We ran r2SCAN+U on monoclinic MnTcO₃ in C2/c and found that its bulk modulus B is 163 GPa.
When MgMn2N2 in P42/nmc is calculated with r2SCAN, the bulk modulus B is 112 GPa.
When tetragonal Ba₃Mn₃Hg₂As₃ in P4/nmm is calculated with r2SCAN, the bulk modulus B is 40 GPa.
When triclinic Al₂V₂O₇ in P1̄ is calculated with r2SCAN, the bulk modulus B is 216 GPa.
When hexagonal MnCoGe in P6₃mc is calculated with r2SCAN, the bulk modulus B is 131 GPa.
When orthorhombic Mn₃Ga₂Si₄ in Cmcm is calculated with PBEsol, the bulk modulus B is 178 GPa.
When orthorhombic NbW₃O₈ in Fmmm is calculated with r2SCAN+U, the bulk modulus B is 251 GPa.
We ran r2SCAN on hexagonal barium manganite in P6̄m2 and found that its bulk modulus B is 121 GPa.